Calculated properties

- Co(CH2CHCH2)(CO) adsorbed on Si-terminated CoSi2(111): optB88-vdW//rev-vdW-DF2 (remark: the same calculation in rev-vdW-DF2 missed its lab check) E$_{f}$ (vs. Co(s), CH$_{4}$(g), H$_{2}$O(g), H$_{2}$(g)) 3.25 eV
- carbon [Fd$\bar{3}$m], $\mathrm{F_{C}}$ defect, charge 0, spin 3/2, about C3v symmetry, nucleus: C with 4 C at 1.48 to 1.56 Å, 1.48 Å from the atom with the most spin, mean of 6 alike: DD-PBE0 on HSE06 geometries (remark: a state with opposed spins is lower; not HSE06's ground state) isotropic ¹³C hyperfine coupling constant -9.09 MHz, anisotropic ¹³C HFC A$_{aniso}$ (A∥ = A$_{iso}$ + 2A_aniso) 0.52 MHz, Voronoi spin population of the atom -0.004 electrons